hexagonal La$_{2}$O$_{3}$ (P$\bar{3}$m1, no. 164), vanadium-on-lanthanum substitution, net spin 2 μB at charge 0 and 3 μB at charge -1
functional: DD-r2SCAN
remark: one vibration describes it poorly; other motions may carry the capture; the host also self-traps holes; from an extrapolated curve; such barriers missed their lab check, and real ones can be far lower
Marcus activation energy for hole capture by the defect in charge state -1: 0.82 eV

Ge (001) (2×1 phase, H-capped elsewhere), band of the twist of BH2 bonded to two Ge (mixed with the wag of H bonded to B and Ge; one mode per cell) at the reacting site after the step B2H6(g) → BH3* + BH3(g) (at the two atoms of one dimer (bare Ge and bare Ge)), 2.6 nm² cell
functional: PBEsol
remark: not checked against measurements; the product may have lower forms; rough, from few k-points
sum of the two in-plane components of the infrared intensity per cell: 0.6 km/mol

a single Co adatom on Mo(110) with Pb in a quarter of its top layer
functional: r2SCAN+rVV10
remark: the added element's arrangement is assumed
shortest distance to an Mo atom at the transition state of the lowest-barrier hop: 2.35 Å
saddle-point height over the outermost atom of the clean surface, lowest-energy hopping path: 1.46 Å
Bader charge at the transition state of the lowest-barrier hop: 0.03 e
magnitude of the adatom's Hirshfeld spin moment at the transition state of the lowest-barrier hop: 2.08 Bohr magnetons

OH-terminated α-cristobalite SiO$_{2}$(101) with 4.9 single Si-OH groups per nm², band of the O-H stretch of OH bonded to Hf (the 2nd highest in wavenumber of 3 such; one mode per cell) at the reacting site after the step O-Hf(C5H5)(OH)2* + H2O → O-Hf(OH)3* + CpH (earlier: HfCp(NMe2)3 binds at O-H and loses NMe2 as HNMe2, then H2O replaces the grafted group's NMe2 with OH, releasing HNMe2 (twice)), 1.6 nm² cell
functional: rev-vdW-DF2
remark: such values missed their lab check in r2SCAN+rVV10; the product may have lower forms
harmonic frequency ω: 3743 cm⁻¹